KSr2Cu2 (P-6m2) / r2SCAN meta-GGA / phonon contribution to the resistivity at T = 300 K along the best-conducting axis: 8.08 μΩ·cm / resistivity anisotropy ρ_max/ρ_min: 1.23 / phonon contribution to the resistivity at 77 K (Ziman formula, r2SCAN meta-GGA): 1.72 μΩ·cm / r2SCAN phonon-limited TCR at 300 K: 0.35 % per K / τ_Drude (300 K, r2SCAN): 35.2 fs / Drude plasma frequency calculated with r2SCAN: 4.01 eV
AuCu3-type ThIn₃ / GGA-PBEsol / phonon contribution to the resistivity at T = 300 K along the best-conducting axis: 8.56 μΩ·cm / resistivity anisotropy ρ_max/ρ_min: 1.00 / resistivity due to phonon scattering at 77 K, calculated with Ziman's formula: 1.77 μΩ·cm / phonon-limited temperature coefficient of resistivity α (300 K): 0.34 % per K / Drude relaxation time at 300 K: 13.8 fs / Drude plasma frequency ωp from PBEsol: 6.43 eV
ZrTl (P4/mmm) / r2SCAN meta-GGA / phonon contribution to the resistivity at T = 300 K along the best-conducting axis: 11.56 μΩ·cm / resistivity anisotropy ρ_max/ρ_min: 2.57 / phonon contribution to the resistivity at 77 K (Ziman formula, r2SCAN meta-GGA): 2.63 μΩ·cm / r2SCAN phonon-limited TCR at 300 K: 0.35 % per K / τ_Drude (300 K, r2SCAN): 11.6 fs / Drude plasma frequency calculated with r2SCAN: 5.40 eV
Nb₂AlC MAX phase / r2SCAN meta-GGA / phonon contribution to the resistivity at T = 300 K along the best-conducting axis: 11.88 μΩ·cm / resistivity anisotropy ρ_max/ρ_min: 5.05 / phonon contribution to the resistivity at 77 K (Ziman formula, r2SCAN meta-GGA): 1.56 μΩ·cm / r2SCAN phonon-limited TCR at 300 K: 0.425 % per K / τ_Drude (300 K, r2SCAN): 13.3 fs / Drude plasma frequency calculated with r2SCAN: 4.76 eV
NbGa₂Al (I4̄m2, #119) / GGA-PBEsol / phonon contribution to the resistivity at T = 300 K along the best-conducting axis: 19.91 μΩ·cm / resistivity anisotropy ρ_max/ρ_min: 1.14 / resistivity due to phonon scattering at 77 K, calculated with Ziman's formula: 2.23 μΩ·cm / phonon-limited temperature coefficient of resistivity α (300 K): 0.39 % per K / Drude relaxation time at 300 K: 54.3 fs / Drude plasma frequency ωp from PBEsol: 2.08 eV
Sc₂AlN (P6₃/mmc, #194) / GGA-PBEsol / phonon contribution to the resistivity at T = 300 K along the best-conducting axis: 20.00 μΩ·cm / resistivity anisotropy ρ_max/ρ_min: 4.32 / resistivity due to phonon scattering at 77 K, calculated with Ziman's formula: 3.70 μΩ·cm / phonon-limited temperature coefficient of resistivity α (300 K): 0.38 % per K / Drude relaxation time at 300 K: 9.9 fs / Drude plasma frequency ωp from PBEsol: 4.28 eV
La₂GeSiSe (R3m, #160) / GGA-PBEsol / phonon contribution to the resistivity at T = 300 K along the best-conducting axis: 27.86 μΩ·cm / resistivity anisotropy ρ_max/ρ_min: 5.74 / resistivity due to phonon scattering at 77 K, calculated with Ziman's formula: 6.15 μΩ·cm / phonon-limited temperature coefficient of resistivity α (300 K): 0.37 % per K / Drude relaxation time at 300 K: 7.8 fs / Drude plasma frequency ωp from PBEsol: 4.05 eV
KZn₂Sb₂ (I4/mmm, #139) / GGA-PBEsol / phonon contribution to the resistivity at T = 300 K along the best-conducting axis: 26.71 μΩ·cm / resistivity anisotropy ρ_max/ρ_min: 58.44 / resistivity due to phonon scattering at 77 K, calculated with Ziman's formula: 9.38 μΩ·cm / phonon-limited temperature coefficient of resistivity α (300 K): 0.34 % per K / Drude relaxation time at 300 K: 6.5 fs / Drude plasma frequency ωp from PBEsol: 4.34 eV
LaRu2GeSi (I4mm) / r2SCAN meta-GGA / phonon contribution to the resistivity at T = 300 K along the best-conducting axis: 10.78 μΩ·cm / resistivity anisotropy ρ_max/ρ_min: 2.55 / phonon contribution to the resistivity at 77 K (Ziman formula, r2SCAN meta-GGA): 2.83 μΩ·cm / r2SCAN phonon-limited TCR at 300 K: 0.37 % per K / τ_Drude (300 K, r2SCAN): 16.2 fs / Drude plasma frequency calculated with r2SCAN: 4.08 eV
Li₂MgAl (F4̄3m, #216) / GGA-PBEsol / phonon contribution to the resistivity at T = 300 K along the best-conducting axis: 7.93 μΩ·cm / resistivity anisotropy ρ_max/ρ_min: 1.00 / resistivity due to phonon scattering at 77 K, calculated with Ziman's formula: 0.90 μΩ·cm / phonon-limited temperature coefficient of resistivity α (300 K): 0.39 % per K / Drude relaxation time at 300 K: 16.1 fs / Drude plasma frequency ωp from PBEsol: 6.19 eV
LiPt2Cu (P63/mmc) / r2SCAN meta-GGA / phonon contribution to the resistivity at T = 300 K along the best-conducting axis: 3.37 μΩ·cm / resistivity anisotropy ρ_max/ρ_min: 4.43 / phonon contribution to the resistivity at 77 K (Ziman formula, r2SCAN meta-GGA): 0.77 μΩ·cm / r2SCAN phonon-limited TCR at 300 K: 0.358 % per K / τ_Drude (300 K, r2SCAN): 23.3 fs / Drude plasma frequency calculated with r2SCAN: 6.81 eV
LuZrCN (P4/mmm, #123) / GGA-PBEsol / phonon contribution to the resistivity at T = 300 K along the best-conducting axis: 15.11 μΩ·cm / resistivity anisotropy ρ_max/ρ_min: 1.13 / resistivity due to phonon scattering at 77 K, calculated with Ziman's formula: 1.07 μΩ·cm / phonon-limited temperature coefficient of resistivity α (300 K): 0.48 % per K / Drude relaxation time at 300 K: 35.0 fs / Drude plasma frequency ωp from PBEsol: 2.98 eV
Ru3B4 (P63/mmc) / r2SCAN meta-GGA / phonon contribution to the resistivity at T = 300 K along the best-conducting axis: 5.05 μΩ·cm / resistivity anisotropy ρ_max/ρ_min: 2.27 / phonon contribution to the resistivity at 77 K (Ziman formula, r2SCAN meta-GGA): 0.40 μΩ·cm / r2SCAN phonon-limited TCR at 300 K: 0.461 % per K / τ_Drude (300 K, r2SCAN): 30.0 fs / Drude plasma frequency calculated with r2SCAN: 5.13 eV
LaIrIn₅ (P4/mmm, #123) / GGA-PBEsol / phonon contribution to the resistivity at T = 300 K along the best-conducting axis: 12.45 μΩ·cm / resistivity anisotropy ρ_max/ρ_min: 1.47 / resistivity due to phonon scattering at 77 K, calculated with Ziman's formula: 2.78 μΩ·cm / phonon-limited temperature coefficient of resistivity α (300 K): 0.35 % per K / Drude relaxation time at 300 K: 15.8 fs / Drude plasma frequency ωp from PBEsol: 4.71 eV
ThZnSi (P6₃/mmc, #194) / GGA-PBEsol / phonon contribution to the resistivity at T = 300 K along the best-conducting axis: 14.98 μΩ·cm / resistivity anisotropy ρ_max/ρ_min: 1.41 / resistivity due to phonon scattering at 77 K, calculated with Ziman's formula: 2.68 μΩ·cm / phonon-limited temperature coefficient of resistivity α (300 K): 0.37 % per K / Drude relaxation time at 300 K: 37.3 fs / Drude plasma frequency ωp from PBEsol: 2.81 eV
VW (P4/nmm, #129) / r2SCAN meta-GGA / phonon contribution to the resistivity at T = 300 K along the best-conducting axis: 9.08 μΩ·cm / resistivity anisotropy ρ_max/ρ_min: 1.06 / phonon contribution to the resistivity at 77 K (Ziman formula, r2SCAN meta-GGA): 0.99 μΩ·cm / r2SCAN phonon-limited TCR at 300 K: 0.39 % per K / τ_Drude (300 K, r2SCAN): 10.0 fs / Drude plasma frequency calculated with r2SCAN: 7.20 eV
TaSi (P2₁3, #198) / GGA-PBEsol / phonon contribution to the resistivity at T = 300 K along the best-conducting axis: 19.94 μΩ·cm / resistivity anisotropy ρ_max/ρ_min: 1.00 / line resistivity at 8 nm linewidth and 300 K (square cross-section): 42.1 μΩ·cm
rock-salt SnSb (Fm3̄m, #225) / GGA-PBEsol / phonon contribution to the resistivity at T = 300 K along the best-conducting axis: 9.11 μΩ·cm / resistivity anisotropy ρ_max/ρ_min: 1.00 / resistivity due to phonon scattering at 77 K, calculated with Ziman's formula: 1.85 μΩ·cm / phonon-limited temperature coefficient of resistivity α (300 K): 0.34 % per K / Drude relaxation time at 300 K: 6.8 fs / Drude plasma frequency ωp from PBEsol: 8.91 eV
CaAg2Si2 (I4/mmm) / r2SCAN meta-GGA / phonon contribution to the resistivity at T = 300 K along the best-conducting axis: 6.75 μΩ·cm / resistivity anisotropy ρ_max/ρ_min: 1.59 / phonon contribution to the resistivity at 77 K (Ziman formula, r2SCAN meta-GGA): 1.18 μΩ·cm / r2SCAN phonon-limited TCR at 300 K: 0.38 % per K / τ_Drude (300 K, r2SCAN): 17.9 fs / Drude plasma frequency calculated with r2SCAN: 5.53 eV
LaNi₂RuB₂ (Cccm, #66) / GGA-PBEsol / phonon contribution to the resistivity at T = 300 K along the best-conducting axis: 22.57 μΩ·cm / resistivity anisotropy ρ_max/ρ_min: 1.38 / resistivity due to phonon scattering at 77 K, calculated with Ziman's formula: 3.52 μΩ·cm / phonon-limited temperature coefficient of resistivity α (300 K): 0.396 % per K / Drude relaxation time at 300 K: 16.9 fs / Drude plasma frequency ωp from PBEsol: 3.29 eV
Ti2SiAs3 (P-4m2) / GGA-PBEsol / phonon contribution to the resistivity at T = 300 K along the best-conducting axis: 22.79 μΩ·cm / resistivity anisotropy ρ_max/ρ_min: 5.80 / resistivity due to phonon scattering at 77 K, calculated with Ziman's formula: 4.02 μΩ·cm / phonon-limited temperature coefficient of resistivity α (300 K): 0.38 % per K / Drude relaxation time at 300 K: 13.0 fs / Drude plasma frequency ωp from PBEsol: 3.46 eV
LiBi2 (Fm-3m) / GGA-PBEsol / phonon contribution to the resistivity at T = 300 K along the best-conducting axis: 14.81 μΩ·cm / resistivity anisotropy ρ_max/ρ_min: 1.00 / line resistivity at 8 nm linewidth and 300 K (square cross-section): 19.8 μΩ·cm
KYbIn₅ (P4/mmm, #123) / GGA-PBEsol / phonon contribution to the resistivity at T = 300 K along the best-conducting axis: 17.71 μΩ·cm / resistivity anisotropy ρ_max/ρ_min: 14.25 / resistivity due to phonon scattering at 77 K, calculated with Ziman's formula: 5.85 μΩ·cm / phonon-limited temperature coefficient of resistivity α (300 K): 0.34 % per K / Drude relaxation time at 300 K: 8.1 fs / Drude plasma frequency ωp from PBEsol: 4.84 eV
BaAuSi (P6̄m2, #187) / GGA-PBEsol / phonon contribution to the resistivity at T = 300 K along the best-conducting axis: 29.92 μΩ·cm / resistivity anisotropy ρ_max/ρ_min: 10.37 / resistivity due to phonon scattering at 77 K, calculated with Ziman's formula: 7.93 μΩ·cm / phonon-limited temperature coefficient of resistivity α (300 K): 0.35 % per K / Drude relaxation time at 300 K: 5.9 fs / Drude plasma frequency ωp from PBEsol: 4.39 eV